DFT results

[DFT (PBEsol)] hexagonal CuGe2La2Pd (#187), (11-20) face, 6.4 Å film: E_surf = 1.4 J/m^2
[MEAM (force field)] tetragonal CuNi5 (#123), (101) face, 7.2 Å film: E_surf = 1.8 J/m^2
[HSE06 hybrid DFT] monoclinic Fe2MnPt8 (#12), (100) face, 13.3 Å film (remark: doubtful: it includes the strain energy of another functional's geometry): E_surf = 2.1 J/m^2
[SOGGA] Zr2NbCN2 (P-3m1), (11-20) surface, 9.6 Å film (remark: doubtful: it includes the strain energy of another functional's geometry): E_surf = 2.9 J/m^2
[HSE06 hybrid DFT] trigonal Mo4Nb2W3 (#164), (10-10) face, 7.7 Å film (remark: doubtful: it includes the strain energy of another functional's geometry): E_surf = 3.6 J/m^2
[HISS] Ti3Se4 (C2/m), (110) surface, 10.0 Å film (remark: doubtful: it includes the strain energy of another functional's geometry): E_surf = 0.6 J/m^2
[r2SCAN meta-GGA] MgCo4Sn6 (I-42m), (001) surface, 14.0 Å film: E_surf = 1.1 J/m^2
[r2SCAN meta-GGA] Al5Si (P-62m), (10-10) surface, 4.2 Å film: E_surf = 1.0 J/m^2
[DFT-LDA] orthorhombic AsScSe (#62), (001) face, 18.1 Å film (remark: doubtful: it includes the strain energy of another functional's geometry): E_surf = 0.9 J/m^2
[DFT (PBEsol)] tetragonal BCo5Si2 (#140), (101) face, 5.8 Å film: E_surf = 2.4 J/m^2
[HSE06 hybrid DFT] trigonal HfNZr (#156), (11-20) face, 8.1 Å film (remark: doubtful: it includes the strain energy of another functional's geometry): E_surf = 2.2 J/m^2
[DFT (PBEsol)] Pb5Se2Te3 (I4/mmm), (100) surface, 8.9 Å film: E_surf = 0.3 J/m^2